Computed values

Chevrel-type Mo<sub>6</sub>CdS<sub>8</sub>(01-12) surface, S-terminated, with S and Mo beneath by r²SCAN => isotropic part of the surface stress tensor (positive for tension) 0.5 N/m
TbCrO4 [I41/amd], (101) surface, ending in O over CrO and O by r²SCAN => isotropic part of the surface stress tensor (positive for tension) 0.5 N/m
rock-salt ZrAs(100) surface, ZrAs-terminated, with ZrAs beneath by r²SCAN => isotropic part of the surface stress tensor (positive for tension) 2.3 N/m
Mg-Ni compound Mg<sub>4</sub>Ni [I4/m], (110) facet, Mg-terminated, with Mg and Ni beneath by r²SCAN => isotropic part of the surface stress tensor (positive for tension) 0.7 N/m
C<sub>8</sub>H<sub>16</sub>Mn<sub>3</sub>N<sub>6</sub>O<sub>16</sub>(011) surface [P-1], H-terminated, with H, OH, OH, OH, ONH, CO and C<sub>3</sub>H beneath by r2SCAN+U+rVV10 => isotropic part of the surface stress tensor (positive for tension) 0.0 N/m
Ag<sub>2</sub>PdF<sub>4</sub> (silver palladium fluoride) [I4/mmm], (213) facet, terminated by F (out of AgF<sub>2</sub>), with AgF (out of AgF<sub>2</sub>) and Pd beneath by r²SCAN => isotropic part of the surface stress tensor (positive for tension) 0.4 N/m
LaRu3Si2 [P6/mmm], (0001) surface, ending in half a plane of LaSi2 over 3 Ru by r²SCAN => isotropic part of the surface stress tensor (positive for tension) 1.4 N/m
Na<sub>2</sub>W<sub>2</sub>O<sub>7</sub> (sodium tungsten oxide) [Cmc2<sub>1</sub>], (010) facet, Na-terminated, with O beneath by r²SCAN => isotropic part of the surface stress tensor (positive for tension) -0.2 N/m
C6H2Cl4InN2S4 [Cmcm], (110) surface, ending in Cl (out of N2H2Cl) over 2 Cl (out of S2Cl2), In, 2 S (out of S2Cl2), N2H2 (out of N2H2Cl) and C4Cl by r2SCAN+rVV10 => isotropic part of the surface stress tensor (positive for tension) 0.0 N/m
Co<sub>5</sub>Ge<sub>3</sub> (cobalt germanide) [Cmmm], (221) facet, CoGe-terminated, with Co<sub>3</sub>Ge beneath by r²SCAN => isotropic part of the surface stress tensor (positive for tension) 2.9 N/m
K<sub>2</sub>SrNb<sub>6</sub>Cl<sub>18</sub> (potassium strontium niobium chloride) [R-3], (01-12) facet, Cl-terminated, with K, 2 Cl and Nb beneath by r²SCAN => isotropic part of the surface stress tensor (positive for tension) 0.1 N/m
AgSCN(11-1) surface [C2/c], S-terminated, with AgC beneath by r²SCAN => isotropic part of the surface stress tensor (positive for tension) 0.0 N/m
alpha-B<sub>6</sub>O(10-11) surface, O-terminated, with 2 B beneath by r²SCAN => isotropic part of the surface stress tensor (positive for tension) -1.5 N/m
ScCoSi2 [Cmcm], (010) surface, ending in Sc over 2 Si by r²SCAN => isotropic part of the surface stress tensor (positive for tension) 1.9 N/m
Sc<sub>6</sub>Ru<sub>5</sub>Si (scandium ruthenium silicide) [Cmmm], (001) facet, terminated by half a plane of Ru<sub>2</sub>Si, with 3 Sc beneath by r²SCAN => isotropic part of the surface stress tensor (positive for tension) 0.8 N/m
Ca4NiO6 [R-3c], (10-11) surface, ending in half a plane of Ni over O by r2SCAN+U => isotropic part of the surface stress tensor (positive for tension) 0.9 N/m